First-principles data

With rev-vdW-DF2, we obtain for the reaction SiH4* → SiH3* + H* on Mo(110) precovered with 3.6 Br per nm² (1.12 nm² cell) (remark: not checked against measurements; an adsorbed state may be short-lived; it may split as it lands) a reaction energy (each species adsorbed separately) of -0.52 eV.

With optB88-vdW//rev-vdW-DF2, we obtain for the surface reaction Ta(NH)Cl5(ads) → Ta(HCl)NCl4(ads) on N-terminated ε-TaN(10-11) (remark: this method puts whole depositions too far uphill) a reaction energy (each species adsorbed separately) of 1.13 eV.

With rev-vdW-DF2, we obtain for cyclo[C(CHCH3)CCHCHCH](ads) + O(ads) → cyclo[C(CHCH2)CCHCHCH](ads) + OH(ads) on Ru(10-15) (remark: not checked against measurements) a reaction energy (each species adsorbed separately) of -0.23 eV.

Calculations on the elementary step SiF2* + * → SiF* + F* on tetragonal MoSi2(112) with Si termination with optB88-vdW//rev-vdW-DF2 (remark: not checked against measurements; the surface itself rearranges) yield a reaction energy (each species adsorbed separately) of -0.02 eV.

Calculations on the reaction Ru(acac)(CO)* → Ru(CO)* + acac* on Ru/Si-terminated CsCl-type RuSi(110) (acac: acetylacetonate) with r²SCAN+rVV10//rev-vdW-DF2 (remark: this method puts whole depositions too far uphill) yield a reaction energy (each species adsorbed separately) of 1.06 eV.

Calculations on the reaction Al(Me-amd)(C2H5)2* → Al(Me-amd)(C2H5)* + C2H5* on Al/Ni-terminated NiAl(110) (Me-amd: N,N'-dimethylacetamidinate) with RPBE//rev-vdW-DF2 (remark: this method puts whole depositions too far uphill) yield a reaction energy (each species adsorbed separately) of -0.26 eV.

With r²SCAN+rVV10//rev-vdW-DF2, we obtain for cyclo[C(CHCH3)CHCHCHCH](ads) + O(ads) → cyclo[C(CHCH2)CHCHCHCH](ads) + OH(ads) on Co(0001) (remark: not checked against measurements) a reaction energy (each species adsorbed separately) of -0.28 eV.

Calculations on the etch step (*Si)GeCl3 + *Si-Cl → *Si-*Si + GeCl4(g), where the two that stay were already bonded before the step (GeCl4 leaving, with a neighbour's Cl; once the site has reacted with 2 Cl2) on Si0.5Ge0.5(100)-(2×1) surface, each dimer atom capped by one Cl (four-coordinate germanium site, initial bond distances 2.17, 2.17 and 2.17 Å to chlorine and 2.52 Å to silicon, 1.22 nm² cell) with rev-vdW-DF2//r²SCAN+rVV10 (remark: not checked against measurements; includes the strain of a crowded layer; one random arrangement of the alloy) yield a reaction energy (to the separated products, at the best site found) of 0.03 eV and a reaction energy (to the adsorbed products, before desorption) of -0.13 eV.

With RPBE//rev-vdW-DF2, we obtain for the reaction Si2H6* → SiH3SiH2* + H* on Si-terminated CoSi2(111) precovered with 6.3 CH2CHCH2 per nm² (surface cell area 1.12 nm²) (remark: not checked against measurements; the surface itself rearranges; the layer rearranges into a higher form than its reference, and a lower one may exist; the search may have missed a lower arrangement of the layer) a reaction energy (each species adsorbed separately) of 1.57 eV.

With rev-vdW-DF2//r²SCAN+rVV10, we obtain for the etch step (*Si)SiF3 + *Ge-F → *Si + *Ge + SiF4(g) (SiF4 leaving, with a neighbour's F; once the site has reacted with 2 F2; Ge in place of one of the site's Si neighbours) on Si(100) 2×1 with both atoms of every dimer bearing one F (1.18 nm² surface cell) (remark: not checked against measurements) a reaction energy (to the adsorbed products, before desorption) of -0.51 eV.

Calculations on the reaction C6H18NSi2* + H2O → SiMe3(NHSiMe3) + OH* at a full inhibitor layer of hexamethyldisilazane (bound by SiMe3(NHSiMe3) → Si2C6H18N* + ½ H2; 2.0 per nm²) on bare W(110) slab (1.48 nm² supercell) with rev-vdW-DF2//r²SCAN+rVV10 (remark: r2SCAN+rVV10 missed its lab check on layers' densities and losses; some of the layer's molecules broke further as it was packed) yield a reaction energy (from the separated reactants to the adsorbed products) of -0.94 eV, a reaction energy (from the separated reactants to the separated products) of -0.11 eV, a reaction energy (from the separated reactants to the separated products, with the surface annealed) of -0.46 eV and a desorption energy of the gaseous product of 0.84 eV.

With optB88-vdW//rev-vdW-DF2, we obtain for the breakup of surface-bound SiBrCH3 into surface-bound SiCH3 and Br fragments on (021)-oriented, Si-terminated C49 TiSi2 (crystal axes chosen so that a < c < b) (remark: not checked against measurements) a reaction energy (each species adsorbed separately) of -0.60 eV.

With HSE06-D3(BJ)//r²SCAN+rVV10, we obtain for the reaction O-H* + Mo(NMe2)4 → O-Mo(NMe2)3* + HNMe2 (Mo(NMe2)4 = tetrakis(dimethylamido)molybdenum) at a full inhibitor layer of (dimethylamino)trimethylsilane (bound by SiMe3(NMe2) + H* → SiC3H9* + C2H7N; 2.7 per nm²), less one molecule per cell, on a-Al2O3 with a surface OH coverage of 7.2 per nm² (1.11 nm² supercell) (remark: not checked against measurements; one patch of a glass that a learned potential made; the slab has a lower form) a reaction energy (from the separated reactants to the adsorbed products) of -0.78 eV and a reaction energy (from the separated reactants to the separated products) of -0.70 eV.

Calculations on Ti(NH)Br(a) → TiNBr(a) + H(a) on TiN(100)-N/Ti with rev-vdW-DF2 (remark: this method puts whole depositions too far uphill) yield a reaction energy (each species adsorbed separately) of 0.98 eV.

With optB88-vdW//r²SCAN+rVV10, we obtain for the reaction O-H* + GaCl3 → O-GaCl2* + HCl on a-SiO2 with a surface OH coverage of 4.1 per nm² (1.45 nm² supercell) (remark: not checked against measurements; one patch of a glass that a learned potential made; the reference surface relaxed to a lower form; the slab has a lower form) a reaction energy (from the separated reactants to the adsorbed products) of -0.49 eV, a reaction energy (from the separated reactants to the separated products) of -0.12 eV and a desorption energy of the gaseous product of 0.37 eV.

With r²SCAN on r²SCAN+rVV10 geometries, we obtain for the reaction Si-H + H2S → Si-SH + H2 of one molecule with one Si-H bond in a-SiN:H ([H] = 20 at.%, cell composition Si44N62H26) (H bound to 1 Si is displaced from Si with 1 H and 3 N ligands, at a single representative 1.47 Å bond) (remark: the same calculation in r2SCAN+rVV10 missed its lab check on reaction energies; the glass is a bond-switching model) a reaction energy (from the free gas and the empty glass, with the by-product removed to the gas, negative if favourable) of 0.15 eV.